- Al$_3$Ag$_2$La in P6/mmm, hexagonal: r²SCAN (remark: metallic, and in good metals electrons carry most of the heat) Wiedemann–Franz electronic thermal conductivity at 300 K 42 W/m-K, ratio of bulk modulus to shear modulus 1.72, longitudinal sound velocity 5.12 km s⁻¹, S-wave velocity V$_S$ 2.93 km s⁻¹, mean sound velocity v$_m$ 3.26 km s⁻¹, T$_{Debye}$ 358 K, κ$_{min}$ 0.83 W/m-K